Relaxed structures from a DFT study of Si on Zr's site next to Ta on Zr's site in ZrO2 (P21/c)

They can include metastable forms, forms that only their symmetry keeps from distorting, and reference structures, such as a clean host or a free molecule. Many lattices were held, and may come from another functional. Learned potentials proposed many of the starting structures, and made any amorphous part.

A supercell with the defect (96 O, 1 Si, 1 Ta and 46 Zr atoms, net moment 1 μB), relaxed in HSE06:
144
Lattice="-4.2917 -10.4497 -5.2508 4.2917 -10.4497 5.2508 -11.1685 5.2249 5.2802" pbc="T T T"
Zr -3.395 -10.236 -3.766
O -4.97 -9.126 -2.695
O -4.507 -11.787 -2.483
O -4.487 -6.583 -2.5
O -2.613 -9.543 -1.868
O -2.61 -14.764 -1.846
O -7.779 -9.559 -1.822
O -2.614 -4.312 -1.839
Zr -6.061 -10.671 -1.506
Zr -6.065 -5.467 -1.531
Zr -3.814 -13.282 -1.102
Zr -8.966 -8.067 -1.086
Zr -3.821 -8.074 -1.095
O -2.095 -17.421 -0.807
O -7.267 -12.162 -0.767
O -2.109 -12.155 -0.787
O -12.475 -6.986 -0.798
O -7.267 -6.937 -0.77
O -2.116 -6.938 -0.785
O -0.168 -3.925 -0.194
O -5.371 -14.414 -0.129
O -0.217 -14.374 -0.124
O -10.533 -9.182 -0.104
O -5.387 -9.184 -0.091
O -0.235 -9.167 -0.14
O -10.506 -3.957 -0.114
O -5.378 -3.952 -0.121
O -0.157 -19.54 0.02
O -4.93 -11.725 0.141
O -10.124 -6.5 0.133
O -4.93 -6.493 0.132
O -3.008 -3.513 0.747
O -3.047 -13.961 0.791
O -3.042 -8.75 0.79
O -8.202 -8.736 0.807
O -13.268 -3.579 0.791
O -8.193 -3.509 0.81
Zr -1.298 -18.11 1.1
Zr -6.502 -12.851 1.114
Zr -1.349 -12.843 1.099
Zr -11.65 -7.628 1.127
Zr -6.491 -7.614 1.121
Zr -1.354 -7.599 1.098
Zr -11.652 -2.399 1.107
Zr -6.503 -2.375 1.128
Zr -1.288 -2.366 1.098
Zr -4.23 -15.465 1.538
Zr 0.914 -15.448 1.518
Zr -4.254 -10.231 1.544
Zr 0.837 -10.205 1.462
Zr -9.401 -5.004 1.545
Zr -4.235 -4.984 1.518
Zr 0.936 -5.004 1.513
Zr -4.238 0.219 1.537
Zr -9.402 -10.227 1.558
O -2.528 -16.565 1.839
O -2.539 -11.35 1.849
O -2.54 -6.12 1.838
O -2.531 -0.908 1.839
O -7.693 -11.353 1.863
O -12.82 -6.136 1.857
O -7.704 -6.138 1.87
O -7.709 -0.875 1.881
O -5.805 -14.342 2.515
O -0.659 -14.338 2.506
O -10.966 -9.095 2.529
O -5.807 -9.101 2.534
O -0.638 -9.1 2.487
O -10.949 -3.883 2.523
O -5.8 -3.875 2.5
O -0.641 -3.875 2.47
O -5.821 1.342 2.518
O -0.209 -11.8 2.746
O -5.338 -17.024 2.765
O -5.361 -11.796 2.769
O -10.511 -11.745 2.789
O -10.494 -6.562 2.779
O -5.355 -6.559 2.762
O -0.209 -6.564 2.759
O -10.507 -1.344 2.778
O -5.379 -1.333 2.776
O -8.605 -14.795 3.444
O -3.469 -14.768 3.424
O -8.617 -9.52 3.437
O -3.469 -9.541 3.425
O -8.621 -4.305 3.429
O -3.463 -4.306 3.396
O 1.609 -9.673 3.452
O -8.684 0.982 3.47
Si 2.798 -10.834 3.553
Zr -6.922 -15.897 3.732
Zr -1.772 -10.674 3.739
Zr -12.088 -5.444 3.723
Zr -6.917 -5.439 3.749
Zr -1.77 -5.443 3.727
Zr -12.08 -0.232 3.746
Zr -12.066 -10.669 3.765
Zr -6.938 -10.688 3.752
Zr -6.934 -0.21 3.762
Zr 0.442 -13.31 4.148
Zr -9.871 -13.338 4.181
Zr -4.672 -13.287 4.163
Zr -4.671 -8.052 4.166
Zr -9.815 -8.047 4.185
Zr 0.473 -8.035 4.181
Zr -9.82 -2.828 4.168
Zr -4.675 -2.839 4.167
Ta -9.855 2.442 4.168
O 2.181 -12.097 4.441
O -8.133 -12.162 4.484
O -2.97 -12.148 4.489
O -2.963 -6.933 4.468
O -8.137 -1.686 4.489
O -8.141 -6.882 4.555
O -1.087 -9.186 5.129
O -6.244 -3.95 5.12
O -6.253 -9.165 5.17
O -10.946 -11.678 5.402
O -5.785 -11.706 5.394
O -0.635 -11.727 5.39
O -10.948 -6.476 5.402
O -5.79 -6.486 5.386
O -0.621 -6.512 5.376
O -10.955 -1.256 5.407
O -5.791 -1.265 5.397
O -10.764 3.758 5.495
O -3.898 -3.536 6.04
O -9.04 1.683 6.012
O -9.044 -8.731 6.076
O -3.909 -8.741 6.054
O 1.232 -8.727 6.056
O -9.065 -3.534 6.083
Zr -7.302 -7.641 6.386
Zr -2.204 -7.614 6.37
Zr -7.329 -2.39 6.393
Zr -5.12 -10.221 6.802
Zr -5.123 -5 6.831
O -8.554 -11.357 7.117
O -3.357 -6.109 7.095
O -8.555 -0.908 7.126
O -8.556 -6.148 7.24
O -6.558 -3.783 7.715
O -6.69 -9.136 7.808
O -6.019 -6.765 7.986
